Task: estimate the HSE06 ΔSCF on r2SCAN+rVV10 geometries result for a C atom (in C3H9OSi; bonded to 3 H and C) of the adsorbed product of the step O-H* + SiHMe(OEt)2 → O-SiHMe(OEt)* + EtOH on a-SiO2 with OH coverage of 4.1 nm⁻² (adsorbed at an areal density of 0.69/nm²) (remark: its lab check passed, but had no case like this; one small patch, and a learned potential made the glass; the surface is metastable, as it has a lower form; the product may have lower forms).
Answer: C 1s core-level binding energy (CLBE, from the surface's pre-adsorption vacuum level, aligned to one measured peak) 290.48 eV

Task: estimate the r2SCAN ΔSCF on r2SCAN+rVV10 geometries result for a C atom (in C2H6N; bonded to 3 H and N; one of 2 alike) of reacted SiH(NMe2)3 (split into C4H13N2Si (on Hf and O) and C2H6N (on Hf)) on bare (001) surface of monoclinic HfO2 (adsorbed at an areal density of 0.95/nm²) (remark: its lab check passed, but had no case like this; the surface is metastable, as it has a lower form; other products may be lower).
Answer: C 1s core-level binding energy (CLBE, from the surface's pre-adsorption vacuum level, aligned to one measured peak) 290.63 eV